At the rev-vdW-DF2 level, atomic iodine on the silicon-terminated (112) face of tetragonal MoSi$_2$ precovered with molybdenum at 19.4 atoms/nm² (1.24 nm² cell) (remark: the surface itself rearranges; the layer rearranges into a lower form than its reference) shows a net Bader charge of the adsorbate of -0.45 e, a Δφ on adsorption of 0.12 eV and a highest harmonic vibrational frequency of the adsorbate of 121 cm-1.
According to r2SCAN+rVV10, SF$_6$ on a (2×1)-O overlayer at threefold hollows on W(110), θ_O = 1/2 ML (coverage 0.88 per nm², intact) (remark: at best metastable, as a reacted form is lower in r2SCAN+rVV10) has a net Bader charge of the adsorbate of -0.04 e and a ΔΦ of -0.14 eV.
According to r2SCAN+rVV10, SiMe2Cl2 adsorbed on Si0.5Ge0.5(100)-(2×1), with one H on each dimer atom (coverage 0.82 per nm², intact) (remark: one random arrangement of the alloy) has a net Bader charge of the adsorbate of -0.01 e and an adsorbate-induced shift of the vacuum level of -0.65 eV.
At the r2SCAN+rVV10 level, WOCl4 adsorbed on amorphous Al2O3 with 7.2 OH per nm² (coverage 0.90 per nm², intact) (remark: one small patch, and a learned potential made the glass; the surface is metastable, as it has a lower form; a bond of the surface opens) shows a net Bader charge of the adsorbate of -0.10 e and an adsorbate-induced shift of the vacuum level of 0.76 eV.
At the rev-vdW-DF2 level, CHC(O)CF(O)O* on Cu(111) shows a net Bader charge of the adsorbate of -1.66 e, a Δφ on adsorption at 0.9 nm² per adsorbate of 1.28 eV and a highest harmonic vibrational frequency of the adsorbate of 2916 cm-1.
According to r2SCAN+rVV10, Hf(OiPr)4 adsorbed on α-cristobalite SiO2(101) with 2.4 OSiMe3 and 2.4 OH per nm² (coverage 0.61 per nm², intact) (remark: one of several forms of this termination) has a net Bader charge of the adsorbate of 0.01 e and an adsorbate-induced shift of the vacuum level of -0.05 eV.
At the rev-vdW-DF2 level, adsorbed AlHI on Al-terminated RuAl(100) shows a net Bader charge of the adsorbate of -1.02 e, a Δφ on adsorption at 1.07 nm² per adsorbate of 0.63 eV and a highest harmonic vibrational frequency of the adsorbate of 1306 cm-1.
According to rev-vdW-DF2, AlHCl adsorbed on NiAl(110) exposing both Al and Ni atoms has a net Bader charge of the adsorbate of 0.46 e, a Δφ on adsorption at 0.94 nm² per adsorbate of 0.32 eV and a highest harmonic vibrational frequency of the adsorbate of 1636 cm-1.
At the rev-vdW-DF2 level, ring-C6 adsorbed on Mo(321) (ring-C6: a ring of bare carbon atoms) shows a net Bader charge of the adsorbate of -2.87 e, a Δφ on adsorption at 1.11 nm² per adsorbate of 0.12 eV and a highest harmonic vibrational frequency of the adsorbate of 1122 cm-1.
According to r2SCAN+rVV10, TaCl$_5$ adsorbed on hydroxylated anatase TiO$_2$(001) with 4.7 × 10¹⁴ terminal OH per cm² (coverage 0.78 per nm², intact) (remark: the real surface's reconstruction is left out) has a net Bader charge of the adsorbate of -0.09 e and an adsorbate-induced shift of the vacuum level of 0.59 eV.
According to r2SCAN+rVV10, TiCl4 adsorbed on hydroxylated MgO(111), with 13.1 bridging OH per nm² (coverage 1.09 per nm², intact) (remark: a bond of the surface opens) has a net Bader charge of the adsorbate of -0.40 e and an adsorbate-induced shift of the vacuum level of 3.46 eV.
At the rev-vdW-DF2 level, CH$_3$C(C)NC* on Ni(111) shows a net Bader charge of the adsorbate of -0.75 e, a Δφ on adsorption at 0.85 nm² per adsorbate of -0.44 eV and a highest harmonic vibrational frequency of the adsorbate of 3045 cm-1.
At the r2SCAN+rVV10 level, AlMe3 adsorbed on fluorinated wurtzite ZnO(10-10), with 11.9 F per nm² (coverage 0.75 per nm², intact) (remark: the surface is metastable, as it has a lower form; a bond of the surface opens) shows a net Bader charge of the adsorbate of 0.38 e and an adsorbate-induced shift of the vacuum level of -0.77 eV.
According to r2SCAN+rVV10, Cl$_2$ on Si(111) whose top Si atoms each carry one H (coverage 0.87 per nm², intact) (remark: at best metastable, as a reacted form is lower in r2SCAN+rVV10) has a net Bader charge of the adsorbate of -0.11 e and an adsorbate-induced shift of the vacuum level of 0.24 eV.
At the r2SCAN+rVV10 level, CoCp2 adsorbed on TiN(111), with a full layer of NH in the places of the next N (coverage 1.08 per nm², intact) (remark: an idealized termination) shows a net Bader charge of the adsorbate of 0.00 e, a ΔΦ of 0.00 eV and a magnitude of the net Hirshfeld spin moment on the adsorbate of 1.00 Bohr magnetons.
According to rev-vdW-DF2, the HCO adsorbate on a Sc/Si-terminated ScSi(010) slab (bulk axes c < a < b) (remark: the program warned about an electronic state) has a net Bader charge of the adsorbate of -1.88 e, a Δφ on adsorption at 1.16 nm² per adsorbate of 0.18 eV and a highest harmonic vibrational frequency of the adsorbate of 2840 cm-1.
According to rev-vdW-DF2, Ni(tmeda) adsorbed on Ni/Si-terminated NiSi(111) (tmeda: tetramethylethylenediamine) has a net Bader charge of the adsorbate of -0.09 e, a Δφ on adsorption at 1.16 nm² per adsorbate of -1.91 eV and a highest harmonic vibrational frequency of the adsorbate of 3045 cm-1.
According to rev-vdW-DF2, Zr(CH3NCH2)(N(CH3)2)3 adsorbed on Si-terminated ZrSi2(021) (axes c < a < b) has a net Bader charge of the adsorbate of -1.25 e, a Δφ on adsorption at 1.53 nm² per adsorbate of -1.41 eV and a highest harmonic vibrational frequency of the adsorbate of 3010 cm-1.
At the rev-vdW-DF2 level, Ir(cyclo[CCH2CH2CHCHCH2CH2CH])(MeCp) adsorbed on Ir(111) shows a net Bader charge of the adsorbate of 0.03 e, a Δφ on adsorption at 1.61 nm² per adsorbate of -1.36 eV and a highest harmonic vibrational frequency of the adsorbate of 3035 cm-1.
At the rev-vdW-DF2 level, SiClOC(CH$_3$)(CHC(CH$_3$)(O)) adsorbate on the Si-terminated (111) surface of NiSi$_2$ shows a net Bader charge of the adsorbate of -1.19 e, a Δφ on adsorption at 1.15 nm² per adsorbate of -0.13 eV and a highest harmonic vibrational frequency of the adsorbate of 3067 cm-1.
According to r2SCAN+rVV10, BuSH adsorbed on amorphous Si2N2O with 1.7 NH2, 3.4 OH and 3.4 NH per nm² (coverage 0.85 per nm², intact) (remark: one small patch, and a learned potential made the glass; the surface is metastable, as it has a lower form) has a net Bader charge of the adsorbate of 0.00 e and an adsorbate-induced shift of the vacuum level of -0.16 eV.
According to rev-vdW-DF2, CH$_2$CHCHNC on δ-Ni$_2$Si(100), Ni-terminated, in the b < a < c axis setting has a net Bader charge of the adsorbate of -0.38 e, a Δφ on adsorption at 1.05 nm² per adsorbate of -0.35 eV and a highest harmonic vibrational frequency of the adsorbate of 3087 cm-1.
According to r2SCAN+rVV10, HF adsorbed on a free monolayer of MoSe2 (coverage 0.66 per nm², intact) has a net Bader charge of the adsorbate of -0.04 e and an adsorbate-induced shift of the vacuum level of 0.35 eV.
According to rev-vdW-DF2, CCHCHCHCO adsorbed on Rh(111) precovered with 7.9 O per nm² (1.01 nm² cell) (remark: the layer rearranges into a higher form than its reference, and a lower one may exist; the search may have missed a lower arrangement of the layer) has a net Bader charge of the adsorbate of -0.24 e, a Δφ on adsorption of -0.61 eV and a highest harmonic vibrational frequency of the adsorbate of 3052 cm-1.